DFT-r2SCAN gives ZrPd3Au4 (No. 71) a colour CIELAB (L*) of 83, a colour CIELAB (a*) of -4, a colour CIELAB (b*) of 2 and a colour CIELAB (C*) of 5. DFT-r2SCAN gives Th3B2C3 (No. 10) a colour CIELAB (L*) of 68, a colour CIELAB (a*) of 3, a colour CIELAB (b*) of 4 and a colour CIELAB (C*) of 5. DFT-r2SCAN predicts that ZrVFe4 (No. 216) has a colour CIELAB (L*) of 83, a colour CIELAB (a*) of -3, a colour CIELAB (b*) of 8 and a colour CIELAB (C*) of 9. DFT-r2SCAN gives CaPdPtGa2 (No. 129) a colour CIELAB (L*) of 85, a colour CIELAB (a*) of -2, a colour CIELAB (b*) of 8 and a colour CIELAB (C*) of 8.